Ta$_2$La$_3$N$_6$, (101)-oriented film, about 12 Å thick, with Sb for the outermost Ta by HSE06 → workfunction 3.89 eV
ZnLaCa in No. 107, (110) face, 5.1 Å film by HSE06 → workfunction 2.98 eV
Ni$_3$Ta$_2$ in No. 129, (110) face, 4.4 Å film by PBEsol → workfunction 4.65 eV
beta-MoGe2 in I4/mmm, (100) surface, 8.2 Å film by HSE06 → workfunction 4.81 eV
IrRuLa$_4$ in No. 65, (100) face, 14.1 Å film by r²SCAN → workfunction 2.62 eV
Ca5Mg in P4/mmm, (110) surface, 8.4 Å film by LDA → workfunction 2.71 eV
Mn$_3$CrV$_4$ in No. 123, (110) face, 4.0 Å film by HSE06 → workfunction 4.63 eV
CrAl3 in P63/mmc, (0001) surface, 4.5 Å film by PBEsol+SOC → workfunction 4.40 eV
MnFe2PdNi2 in P4/mmm, (110) surface, 7.4 Å film by PBEsol → workfunction 4.61 eV
Bi3SeS3 in P21/m, (010) surface, 3.8 Å film by r²SCAN → workfunction 4.53 eV
Co2PdNi in I-4m2, (100) surface, 5.4 Å film by HSE06 (remark: doubtful: the cells may be in different spin or electronic states, so their differences needn't come from the stated change) → workfunction 4.37 eV
Rh$_4$MgSe$_8$ in No. 216, (001) face, 5.2 Å film by LDA → workfunction 5.15 eV